Relaxed structures from a DFT study of Cr on Mg's site in MgO (Fm-3m)

They can include metastable forms and reference structures, such as a clean host or a free molecule. Learned potentials proposed many of the starting structures, and made any amorphous part.

A periodic cell (CrMg79O80, net moment 4 μB), relaxed in HSE06:
160
Lattice="4.2038 8.4076 -8.4076 8.4076 8.4076 4.2038 8.4076 -8.4076 4.2038" pbc="T T T"
Mg 4.204 6.278 -6.319
O 6.301 6.302 -6.31
Mg 6.306 8.408 -6.305
O 8.414 2.103 -4.203
Mg 10.523 2.129 -4.203
O 2.102 4.204 -4.204
Mg 4.204 4.199 -4.203
O 6.307 4.202 -4.203
Mg 8.406 4.209 -4.204
O 10.497 4.23 -4.204
O 4.205 6.305 -4.21
Mg 6.302 6.304 -4.207
O 8.4 6.311 -4.205
Mg 10.502 6.315 -4.204
O 6.301 8.408 -4.208
Mg 8.402 8.408 -4.205
O 10.505 8.408 -4.205
O 8.4 10.504 -4.205
Mg 10.502 10.5 -4.204
O 10.497 12.586 -4.204
Mg 6.306 0 -2.102
O 8.412 0 -2.107
Mg 10.509 0 -2.102
O 12.612 0 -2.109
O 2.097 2.106 -2.097
Mg 4.201 2.104 -2.099
O 6.306 2.101 -2.102
Mg 8.41 2.104 -2.105
O 10.514 2.106 -2.107
Mg 12.612 2.129 -2.116
O 14.709 2.106 -2.107
O 4.205 4.206 -2.103
Mg 6.306 4.204 -2.102
O 8.407 4.206 -2.101
Mg 10.51 4.214 -2.102
O 12.612 4.23 -2.089
Mg 14.713 4.214 -2.102
O 6.306 6.306 -2.102
Mg 8.405 6.307 -2.1
O 10.505 6.313 -2.098
Mg 12.611 6.315 -2.094
O 14.717 6.313 -2.098
Mg 16.82 6.305 -2.098
Mg 6.306 8.408 -2.102
O 8.404 8.408 -2.1
Mg 10.506 8.408 -2.099
O 12.61 8.408 -2.097
Mg 14.716 8.408 -2.098
O 16.822 8.408 -2.097
Mg 8.405 10.508 -2.1
O 10.505 10.502 -2.098
Mg 12.611 10.5 -2.094
O 14.717 10.502 -2.098
Mg 16.82 10.51 -2.098
Mg 10.51 12.601 -2.102
O 12.612 12.586 -2.089
Mg 14.713 12.601 -2.102
Mg 6.304 -2.101 -0.003
O 8.409 -2.096 -0.007
Mg 10.513 -2.102 -0.005
Cr 0 0 0
O 2.095 0 0
Mg 4.203 0 -0.001
O 6.304 0 -0.004
Mg 8.409 0 -0.006
O 10.514 0 -0.007
Mg 12.612 0 -0.001
Mg 2.088 2.129 0
O 4.198 2.103 -0.001
Mg 6.304 2.101 -0.003
O 8.409 2.096 -0.007
Mg 10.513 2.102 -0.005
O 12.613 2.103 -0.006
Mg 14.71 2.104 -0.003
Mg 4.205 4.209 0
O 6.305 4.202 -0.001
Mg 8.408 4.199 -0.001
O 10.51 4.204 0
Mg 12.611 4.209 0.001
O 14.714 4.206 0.001
Mg 16.814 4.199 0
Mg 6.309 6.304 0.003
O 8.406 6.305 0.006
Mg 10.506 6.305 0.005
O 12.61 6.311 0.007
Mg 14.715 6.307 0.003
O 16.821 6.305 0.001
Mg 18.931 6.278 0
Mg 8.407 8.408 0.001
O 10.505 8.408 0.007
Mg 12.61 8.408 0.006
O 14.715 8.408 0.004
Mg 16.816 8.408 0.001
O 18.924 8.408 0
Mg 10.506 10.51 0.005
O 12.61 10.504 0.007
Mg 14.715 10.508 0.003
O 4.204 -4.204 2.102
Mg 6.306 -4.193 2.102
O 8.407 -4.178 2.089
Mg 10.509 -4.193 2.102
Mg 4.199 -2.102 2.098
O 6.302 -2.095 2.098
Mg 8.408 -2.093 2.094
O 10.514 -2.095 2.098
Mg 12.614 -2.101 2.1
O 4.197 0 2.097
Mg 6.303 0 2.098
O 8.409 0 2.097
Mg 10.513 0 2.099
O 12.615 0 2.1
Mg 4.199 2.102 2.098
O 6.302 2.095 2.098
Mg 8.408 2.093 2.094
O 10.514 2.095 2.098
Mg 12.614 2.101 2.1
O 14.713 2.101 2.102
O 4.204 4.204 2.102
Mg 6.306 4.193 2.102
O 8.407 4.178 2.089
Mg 10.509 4.193 2.102
O 12.612 4.202 2.101
Mg 14.713 4.204 2.102
O 16.814 4.202 2.103
O 6.31 6.302 2.107
Mg 8.407 6.278 2.116
O 10.505 6.302 2.107
Mg 12.609 6.304 2.105
O 14.713 6.306 2.102
Mg 16.818 6.304 2.099
O 18.922 6.302 2.097
O 8.407 8.408 2.109
Mg 10.51 8.408 2.102
O 12.607 8.408 2.107
O 8.408 -6.159 4.204
Mg 8.408 -4.155 4.204
O 10.522 -4.178 4.204
O 8.408 -2.087 4.204
Mg 10.517 -2.093 4.204
O 12.619 -2.096 4.205
Mg 8.408 0 4.204
O 10.514 0 4.205
Mg 12.617 0 4.205
O 14.718 0 4.208
O 8.408 2.087 4.204
Mg 10.517 2.093 4.204
O 12.619 2.096 4.205
Mg 14.717 2.104 4.207
O 16.814 2.103 4.21
Mg 8.408 4.155 4.204
O 10.522 4.178 4.204
Mg 12.613 4.199 4.204
O 14.712 4.206 4.203
Mg 16.815 4.209 4.203
O 8.408 6.159 4.204
Mg 10.496 6.278 4.203
O 12.605 6.305 4.203
Mg 14.713 0 6.305
O 14.718 2.106 6.31
Mg 16.815 2.129 6.319

A periodic cell (CrMg79O80, charge +1, net moment 3 μB), relaxed in HSE06:
160
Lattice="4.2038 8.4076 -8.4076 8.4076 8.4076 4.2038 8.4076 -8.4076 4.2038" pbc="T T T"
Mg 4.204 6.291 -6.291
O 6.3 6.311 -6.312
Mg 6.32 8.408 -6.292
O 8.415 2.092 -4.203
Mg 10.495 2.117 -4.204
O 2.102 4.204 -4.204
Mg 4.204 4.202 -4.202
O 6.304 4.204 -4.205
Mg 8.406 4.206 -4.204
O 10.519 4.196 -4.204
O 4.204 6.315 -4.211
Mg 6.308 6.303 -4.202
O 8.407 6.306 -4.207
Mg 10.509 6.309 -4.205
O 6.295 8.408 -4.213
Mg 8.41 8.408 -4.204
O 10.507 8.408 -4.207
O 8.407 10.509 -4.207
Mg 10.509 10.506 -4.205
O 10.519 12.619 -4.204
O 12.612 0 -2.181
Mg 6.306 0 -2.102
O 8.416 0 -2.112
Mg 10.495 0 -2.087
O 2.096 2.097 -2.096
Mg 4.206 2.104 -2.104
O 6.306 2.101 -2.102
Mg 8.406 2.104 -2.1
O 10.516 2.097 -2.108
Mg 12.611 2.117 -2.087
O 14.708 2.097 -2.108
O 4.202 4.204 -2.101
Mg 6.306 4.204 -2.102
O 8.409 4.204 -2.103
Mg 10.507 4.206 -2.1
O 12.611 4.196 -2.112
Mg 14.715 4.206 -2.1
O 6.306 6.307 -2.102
Mg 8.407 6.305 -2.105
O 10.508 6.305 -2.102
Mg 12.61 6.309 -2.101
O 14.713 6.305 -2.101
Mg 6.306 8.408 -2.102
O 8.405 8.408 -2.107
Mg 10.51 8.408 -2.106
O 12.608 8.408 -2.1
Mg 14.709 8.408 -2.102
O 16.823 8.408 -2.09
Mg 8.407 10.51 -2.105
O 10.508 10.51 -2.102
Mg 12.61 10.506 -2.101
O 14.713 10.51 -2.101
Mg 10.507 12.609 -2.1
O 12.611 12.619 -2.112
Mg 14.715 12.609 -2.1
Mg 6.309 -2.103 0
O 8.411 -2.102 -0.001
Mg 10.508 -2.104 0.003
Cr 0 0 0
O 2.023 0 0
Mg 4.228 0 0
O 6.31 0 -0.002
Mg 8.408 0 0.002
O 10.521 0 -0.008
Mg 12.612 0 0.025
Mg 2.117 2.117 0
O 4.196 2.092 0
Mg 6.309 2.103 0
O 8.411 2.102 -0.001
Mg 10.508 2.104 0.003
O 12.612 2.092 -0.007
Mg 14.715 2.104 0.002
Mg 4.206 4.206 0
O 6.307 4.204 0.001
Mg 8.408 4.202 -0.002
O 10.51 4.204 0
Mg 12.611 4.206 0.002
O 14.712 4.204 -0.001
Mg 16.813 4.202 0
Mg 6.304 6.303 -0.002
O 8.407 6.315 0.007
Mg 10.511 6.304 -0.003
O 12.608 6.306 0.001
Mg 14.71 6.305 0
O 16.823 6.315 0
Mg 18.902 6.291 0
Mg 8.407 8.408 -0.025
O 10.498 8.408 0.008
Mg 12.611 8.408 -0.002
O 14.709 8.408 0.002
Mg 16.791 8.408 0
O 18.997 8.408 0
Mg 10.511 10.511 -0.003
O 12.608 10.509 0.001
Mg 14.71 10.51 0
O 4.204 -4.204 2.102
Mg 6.304 -4.201 2.1
O 8.408 -4.211 2.112
Mg 10.512 -4.201 2.1
Mg 4.206 -2.104 2.103
O 6.306 -2.102 2.101
Mg 8.409 -2.098 2.101
O 10.511 -2.102 2.102
Mg 12.612 -2.103 2.105
O 4.196 0 2.09
Mg 6.31 0 2.102
O 8.411 0 2.1
Mg 10.509 0 2.106
O 12.614 0 2.107
Mg 4.206 2.104 2.103
O 6.306 2.102 2.101
Mg 8.409 2.098 2.101
O 10.511 2.102 2.102
Mg 12.612 2.103 2.105
O 14.713 2.101 2.102
O 4.204 4.204 2.102
Mg 6.304 4.201 2.1
O 8.408 4.211 2.112
Mg 10.512 4.201 2.1
O 12.61 4.204 2.103
Mg 14.713 4.204 2.102
O 16.817 4.204 2.101
O 6.311 6.311 2.108
Mg 8.408 6.291 2.087
O 10.503 6.311 2.108
Mg 12.613 6.303 2.1
O 14.713 6.307 2.102
Mg 16.813 6.303 2.104
O 18.923 6.311 2.096
Mg 10.524 8.408 2.087
O 12.603 8.408 2.112
O 8.407 8.408 2.181
O 8.408 -6.385 4.204
Mg 8.408 -4.178 4.204
O 10.5 -4.211 4.204
O 8.408 -2.099 4.204
Mg 10.51 -2.098 4.205
O 12.612 -2.102 4.207
Mg 8.408 0 4.204
O 10.512 0 4.207
Mg 12.609 0 4.204
O 14.724 0 4.213
O 8.408 2.099 4.204
Mg 10.51 2.098 4.205
O 12.612 2.102 4.207
Mg 14.711 2.104 4.202
O 16.815 2.092 4.211
Mg 8.408 4.178 4.204
O 10.5 4.211 4.204
Mg 12.613 4.202 4.204
O 14.715 4.204 4.205
Mg 16.815 4.206 4.202
Mg 10.524 6.291 4.204
O 12.604 6.315 4.204
O 8.408 6.385 4.204
Mg 12.609 -2.104 6.304
Mg 14.699 0 6.292
Mg 12.609 2.104 6.304
O 14.719 2.097 6.312
Mg 16.815 2.117 6.291

A periodic cell (CrMg79O80, charge +2, net moment 2 μB), relaxed in HSE06:
160
Lattice="4.2038 8.4076 -8.4076 8.4076 8.4076 4.2038 8.4076 -8.4076 4.2038" pbc="T T T"
Mg 4.204 6.287 -6.271
O 6.293 6.317 -6.322
Mg 6.323 8.408 -6.272
O 8.421 2.081 -4.204
Mg 10.478 2.134 -4.204
O 2.102 4.204 -4.204
Mg 4.202 4.201 -4.199
O 6.303 4.203 -4.207
Mg 8.402 4.208 -4.205
O 10.531 4.189 -4.206
O 4.204 6.319 -4.211
Mg 6.308 6.301 -4.198
O 8.406 6.305 -4.211
Mg 10.506 6.315 -4.206
O 6.29 8.408 -4.214
Mg 8.41 8.408 -4.205
O 10.504 8.408 -4.211
O 8.406 10.51 -4.211
Mg 10.506 10.5 -4.206
O 10.531 12.626 -4.206
O 12.612 0 -2.218
Mg 6.306 0 -2.102
O 8.427 0 -2.124
Mg 10.494 0 -2.068
O 2.089 2.09 -2.086
Mg 4.206 2.105 -2.105
O 6.306 2.098 -2.102
Mg 8.405 2.105 -2.099
O 10.523 2.09 -2.118
Mg 12.611 2.12 -2.068
O 14.701 2.091 -2.118
O 4.2 4.202 -2.097
Mg 6.306 4.203 -2.102
O 8.411 4.202 -2.107
Mg 10.507 4.208 -2.1
O 12.61 4.188 -2.122
Mg 14.714 4.209 -2.098
O 6.306 6.306 -2.102
Mg 8.407 6.303 -2.11
O 10.508 6.304 -2.105
Mg 12.609 6.314 -2.099
O 14.712 6.306 -2.099
Mg 6.306 8.408 -2.102
O 8.404 8.408 -2.113
Mg 10.51 8.408 -2.111
O 12.605 8.408 -2.098
Mg 14.703 8.408 -2.105
O 16.831 8.408 -2.077
Mg 8.407 10.513 -2.11
O 10.508 10.511 -2.105
Mg 12.609 10.501 -2.099
O 14.712 10.51 -2.099
Mg 10.507 12.607 -2.1
O 12.61 12.627 -2.122
Mg 14.714 12.606 -2.098
Mg 8.408 8.408 -0.052
Mg 6.316 -2.106 0
O 8.415 -2.102 -0.002
Mg 10.508 -2.105 0.007
Cr 0 0 0
O 1.917 0 0
Mg 4.273 0 0
O 6.321 0 -0.004
Mg 8.411 0 0.004
O 10.528 0 -0.008
Mg 2.134 2.135 0
O 4.19 2.081 0
Mg 6.316 2.106 0
O 8.415 2.102 -0.002
Mg 10.508 2.106 0.007
O 12.612 2.088 -0.007
Mg 14.716 2.106 0.006
Mg 4.209 4.208 0.001
O 6.309 4.203 0.003
Mg 8.409 4.201 -0.005
O 10.51 4.204 0
Mg 12.61 4.207 0.005
O 14.71 4.204 -0.003
Mg 16.81 4.199 -0.001
Mg 6.303 6.301 -0.006
O 8.407 6.319 0.007
Mg 10.511 6.302 -0.007
O 12.604 6.305 0.002
Mg 14.703 6.302 0
O 16.829 6.327 0
Mg 18.885 6.273 0
O 10.491 8.408 0.008
Mg 12.608 8.408 -0.004
O 14.698 8.408 0.004
Mg 16.746 8.408 0
O 19.103 8.408 0
Mg 10.511 10.513 -0.007
O 12.604 10.51 0.002
Mg 14.703 10.514 0
Mg 12.612 0 0.052
O 4.204 -4.204 2.102
Mg 6.305 -4.199 2.098
O 8.409 -4.219 2.122
Mg 10.512 -4.199 2.1
Mg 4.208 -2.104 2.104
O 6.307 -2.102 2.099
Mg 8.41 -2.093 2.099
O 10.511 -2.103 2.105
Mg 12.612 -2.105 2.11
O 4.188 0 2.078
Mg 6.316 0 2.105
O 8.414 0 2.098
Mg 10.509 0 2.111
O 12.615 0 2.113
Mg 4.209 2.104 2.104
O 6.307 2.102 2.099
Mg 8.41 2.093 2.099
O 10.511 2.103 2.105
Mg 12.612 2.105 2.11
O 14.713 2.101 2.102
O 4.204 4.204 2.102
Mg 6.305 4.199 2.098
O 8.409 4.219 2.122
Mg 10.512 4.199 2.1
O 12.608 4.206 2.107
Mg 14.713 4.205 2.102
O 16.819 4.206 2.097
O 6.318 6.317 2.118
Mg 8.408 6.287 2.068
O 10.496 6.317 2.118
Mg 12.614 6.303 2.099
O 14.713 6.309 2.102
Mg 16.813 6.303 2.105
O 18.93 6.317 2.086
Mg 10.525 8.408 2.068
O 12.592 8.408 2.124
O 8.407 8.408 2.218
O 8.408 -6.491 4.204
O 10.488 -4.218 4.206
Mg 8.408 -4.133 4.204
O 8.408 -2.091 4.204
Mg 10.513 -2.092 4.206
O 12.613 -2.102 4.211
Mg 8.408 0 4.204
O 10.515 0 4.211
Mg 12.609 0 4.205
O 14.729 0 4.215
O 8.408 2.091 4.204
Mg 10.513 2.092 4.206
O 12.613 2.102 4.211
Mg 14.711 2.106 4.198
O 16.815 2.088 4.211
Mg 8.408 4.133 4.204
O 10.488 4.218 4.206
Mg 12.617 4.199 4.205
O 14.716 4.204 4.207
Mg 16.817 4.207 4.199
Mg 10.541 6.273 4.204
O 12.598 6.327 4.204
O 8.408 6.491 4.204
Mg 12.607 -2.104 6.303
Mg 14.696 0 6.273
Mg 12.607 2.104 6.303
O 14.726 2.091 6.322
Mg 16.815 2.12 6.271

A periodic cell (CrMg79O80, charge +1, net moment 3 μB), relaxed in HSE06:
160
Lattice="4.2038 8.4076 -8.4076 8.4076 8.4076 4.2038 8.4076 -8.4076 4.2038" pbc="T T T"
Mg 4.204 6.291 -6.292
O 6.3 6.311 -6.313
Mg 6.321 8.408 -6.293
O 8.416 2.092 -4.205
Mg 10.495 2.117 -4.205
O 2.102 4.204 -4.205
Mg 4.204 4.202 -4.203
O 6.305 4.204 -4.206
Mg 8.406 4.206 -4.205
O 10.52 4.196 -4.205
O 4.205 6.315 -4.212
Mg 6.308 6.303 -4.203
O 8.407 6.306 -4.208
Mg 10.509 6.309 -4.206
O 6.296 8.408 -4.214
Mg 8.41 8.408 -4.205
O 10.508 8.408 -4.208
O 8.407 10.509 -4.208
Mg 10.509 10.506 -4.206
O 10.52 12.619 -4.205
O 12.612 0 -2.182
Mg 6.306 0 -2.103
O 8.417 0 -2.113
Mg 10.496 0 -2.088
O 2.096 2.096 -2.097
Mg 4.206 2.104 -2.105
O 6.306 2.1 -2.103
Mg 8.406 2.104 -2.101
O 10.516 2.096 -2.109
Mg 12.612 2.117 -2.088
O 14.708 2.096 -2.109
O 4.203 4.204 -2.102
Mg 6.306 4.204 -2.103
O 8.41 4.204 -2.104
Mg 10.508 4.207 -2.101
O 12.611 4.197 -2.113
Mg 14.715 4.207 -2.101
O 6.306 6.307 -2.103
Mg 8.408 6.305 -2.106
O 10.509 6.305 -2.103
Mg 12.611 6.31 -2.102
O 14.713 6.305 -2.102
Mg 6.306 8.408 -2.103
O 8.406 8.408 -2.107
Mg 10.51 8.408 -2.107
O 12.608 8.408 -2.101
Mg 14.71 8.408 -2.103
O 16.823 8.408 -2.091
Mg 8.408 10.51 -2.106
O 10.509 10.51 -2.103
Mg 12.611 10.506 -2.102
O 14.714 10.51 -2.102
Mg 10.508 12.609 -2.101
O 12.611 12.619 -2.113
Mg 14.715 12.609 -2.101
Mg 6.31 -2.103 -0.001
O 8.411 -2.102 -0.002
Mg 10.509 -2.104 0.001
Cr 0.001 0 -0.001
O 2.023 0 -0.001
Mg 4.229 0 -0.001
O 6.311 0 -0.003
Mg 8.409 0 0.001
O 10.522 0 -0.009
Mg 12.612 0 0.023
Mg 2.117 2.117 -0.001
O 4.197 2.092 -0.001
Mg 6.31 2.103 -0.001
O 8.411 2.102 -0.002
Mg 10.509 2.104 0.001
O 12.612 2.092 -0.008
Mg 14.716 2.104 0.001
Mg 4.206 4.206 -0.001
O 6.307 4.204 0
Mg 8.408 4.202 -0.003
O 10.51 4.204 -0.001
Mg 12.612 4.206 0.001
O 14.712 4.204 -0.002
Mg 16.814 4.202 -0.001
Mg 6.304 6.303 -0.003
O 8.408 6.315 0.006
Mg 10.511 6.304 -0.003
O 12.609 6.306 0
Mg 14.71 6.305 -0.001
O 16.823 6.315 -0.001
Mg 18.903 6.291 -0.001
Mg 8.408 8.408 -0.026
O 10.498 8.408 0.007
Mg 12.611 8.408 -0.003
O 14.709 8.408 0.001
Mg 16.791 8.408 -0.001
O 18.997 8.408 -0.001
Mg 10.511 10.511 -0.003
O 12.609 10.509 0
Mg 14.71 10.51 -0.001
O 4.204 -4.204 2.101
Mg 6.305 -4.201 2.099
O 8.408 -4.211 2.111
Mg 10.512 -4.201 2.1
Mg 4.207 -2.104 2.102
O 6.306 -2.102 2.1
Mg 8.409 -2.098 2.1
O 10.511 -2.102 2.101
Mg 12.612 -2.103 2.104
O 4.197 0 2.089
Mg 6.311 0 2.101
O 8.412 0 2.099
Mg 10.51 0 2.105
O 12.614 0 2.105
Mg 4.207 2.104 2.102
O 6.306 2.102 2.1
Mg 8.409 2.098 2.1
O 10.511 2.102 2.101
Mg 12.612 2.103 2.104
O 14.714 2.101 2.101
O 4.204 4.204 2.101
Mg 6.305 4.201 2.099
O 8.409 4.211 2.111
Mg 10.512 4.201 2.099
O 12.61 4.204 2.102
Mg 14.714 4.204 2.101
O 16.817 4.204 2.1
O 6.312 6.311 2.107
Mg 8.408 6.291 2.086
O 10.504 6.311 2.107
Mg 12.614 6.303 2.099
O 14.714 6.307 2.101
Mg 16.814 6.303 2.103
O 18.924 6.311 2.095
Mg 10.524 8.408 2.086
O 12.603 8.408 2.111
O 8.408 8.407 2.18
O 8.408 -6.385 4.203
Mg 8.408 -4.178 4.203
O 10.5 -4.211 4.203
O 8.408 -2.099 4.203
Mg 10.511 -2.098 4.204
O 12.613 -2.102 4.206
Mg 8.408 0 4.203
O 10.512 0 4.206
Mg 12.61 0 4.203
O 14.724 0 4.212
O 8.408 2.099 4.203
Mg 10.511 2.098 4.204
O 12.613 2.102 4.206
Mg 14.712 2.104 4.201
O 16.815 2.092 4.21
Mg 8.408 4.178 4.203
O 10.5 4.211 4.203
Mg 12.614 4.202 4.203
O 14.715 4.204 4.204
Mg 16.816 4.206 4.201
Mg 10.525 6.291 4.203
O 12.604 6.315 4.203
O 8.408 6.385 4.203
Mg 12.609 -2.104 6.303
Mg 14.699 0 6.291
Mg 12.609 2.104 6.303
O 14.72 2.096 6.311
Mg 16.816 2.117 6.29

A periodic cell (CrMg79O80, charge +1, net moment 3 μB), relaxed in HSE06:
160
Lattice="4.2038 8.4076 -8.4076 8.4076 8.4076 4.2038 8.4076 -8.4076 4.2038" pbc="T T T"
Mg 4.204 6.291 -6.292
O 6.3 6.311 -6.313
Mg 6.321 8.408 -6.293
O 8.415 2.092 -4.205
Mg 10.495 2.117 -4.205
O 2.102 4.204 -4.205
Mg 4.204 4.202 -4.203
O 6.305 4.204 -4.206
Mg 8.406 4.206 -4.205
O 10.52 4.196 -4.205
O 4.205 6.315 -4.212
Mg 6.308 6.303 -4.203
O 8.407 6.306 -4.208
Mg 10.509 6.309 -4.206
O 6.296 8.408 -4.214
Mg 8.41 8.408 -4.205
O 10.508 8.408 -4.208
O 8.407 10.509 -4.208
Mg 10.509 10.506 -4.206
O 10.52 12.619 -4.205
O 12.612 0 -2.183
Mg 6.306 0 -2.103
O 8.417 0 -2.113
Mg 10.496 0 -2.088
O 2.096 2.097 -2.097
Mg 4.206 2.104 -2.105
O 6.306 2.101 -2.103
Mg 8.406 2.104 -2.101
O 10.516 2.097 -2.109
Mg 12.612 2.117 -2.088
O 14.708 2.097 -2.109
O 4.203 4.204 -2.102
Mg 6.306 4.204 -2.103
O 8.409 4.204 -2.104
Mg 10.508 4.207 -2.102
O 12.611 4.196 -2.113
Mg 14.715 4.207 -2.101
O 6.306 6.307 -2.103
Mg 8.408 6.305 -2.107
O 10.509 6.305 -2.103
Mg 12.611 6.309 -2.102
O 14.713 6.305 -2.102
Mg 6.306 8.408 -2.103
O 8.406 8.408 -2.108
Mg 10.51 8.408 -2.107
O 12.608 8.408 -2.101
Mg 14.71 8.408 -2.103
O 16.823 8.408 -2.091
Mg 8.408 10.51 -2.107
O 10.509 10.51 -2.103
Mg 12.611 10.506 -2.102
O 14.713 10.51 -2.102
Mg 10.508 12.609 -2.102
O 12.611 12.619 -2.113
Mg 14.715 12.609 -2.101
Mg 6.31 -2.103 -0.001
O 8.411 -2.102 -0.002
Mg 10.509 -2.104 0.002
Cr 0 0 -0.001
O 2.023 0 -0.001
Mg 4.229 0 -0.001
O 6.311 0 -0.003
Mg 8.409 0 0.001
O 10.522 0 -0.009
Mg 12.612 0 0.024
Mg 2.117 2.117 -0.001
O 4.197 2.092 -0.001
Mg 6.31 2.103 -0.001
O 8.411 2.102 -0.002
Mg 10.509 2.104 0.002
O 12.612 2.092 -0.008
Mg 14.716 2.104 0.001
Mg 4.206 4.206 -0.001
O 6.307 4.204 0
Mg 8.408 4.202 -0.003
O 10.51 4.204 -0.001
Mg 12.612 4.206 0.001
O 14.713 4.204 -0.002
Mg 16.814 4.202 -0.001
Mg 6.304 6.303 -0.003
O 8.408 6.315 0.006
Mg 10.511 6.304 -0.004
O 12.609 6.306 0
Mg 14.71 6.305 -0.001
O 16.823 6.315 -0.001
Mg 18.903 6.291 -0.001
Mg 8.408 8.408 -0.026
O 10.498 8.408 0.007
Mg 12.611 8.408 -0.003
O 14.709 8.408 0.001
Mg 16.791 8.408 -0.001
O 18.997 8.408 -0.001
Mg 10.511 10.511 -0.004
O 12.609 10.509 0
Mg 14.71 10.51 -0.001
O 4.204 -4.204 2.101
Mg 6.305 -4.201 2.099
O 8.409 -4.211 2.111
Mg 10.512 -4.201 2.099
Mg 4.207 -2.104 2.102
O 6.306 -2.102 2.1
Mg 8.409 -2.098 2.1
O 10.511 -2.102 2.101
Mg 12.612 -2.103 2.104
O 4.197 0 2.089
Mg 6.31 0 2.101
O 8.412 0 2.099
Mg 10.51 0 2.105
O 12.614 0 2.106
Mg 4.207 2.104 2.102
O 6.306 2.102 2.1
Mg 8.409 2.098 2.1
O 10.511 2.102 2.101
Mg 12.612 2.103 2.104
O 14.714 2.101 2.101
O 4.204 4.204 2.101
Mg 6.305 4.201 2.099
O 8.409 4.211 2.111
Mg 10.512 4.201 2.099
O 12.61 4.204 2.102
Mg 14.714 4.204 2.101
O 16.817 4.204 2.1
O 6.312 6.311 2.107
Mg 8.408 6.291 2.086
O 10.504 6.311 2.107
Mg 12.614 6.303 2.099
O 14.714 6.307 2.101
Mg 16.814 6.303 2.103
O 18.924 6.311 2.095
Mg 10.524 8.408 2.086
O 12.603 8.408 2.111
O 8.408 8.408 2.18
O 8.408 -6.385 4.203
Mg 8.408 -4.178 4.203
O 10.5 -4.211 4.203
O 8.408 -2.099 4.203
Mg 10.511 -2.098 4.204
O 12.613 -2.102 4.206
Mg 8.408 0 4.203
O 10.512 0 4.206
Mg 12.61 0 4.203
O 14.724 0 4.212
O 8.408 2.1 4.203
Mg 10.511 2.098 4.204
O 12.613 2.102 4.206
Mg 14.712 2.104 4.201
O 16.815 2.092 4.21
Mg 8.408 4.178 4.203
O 10.5 4.211 4.203
Mg 12.614 4.202 4.203
O 14.715 4.204 4.204
Mg 16.816 4.206 4.201
Mg 10.525 6.291 4.203
O 12.604 6.316 4.202
O 8.408 6.385 4.203
Mg 12.609 -2.104 6.303
Mg 14.699 0 6.291
Mg 12.609 2.104 6.303
O 14.72 2.097 6.311
Mg 16.816 2.117 6.29
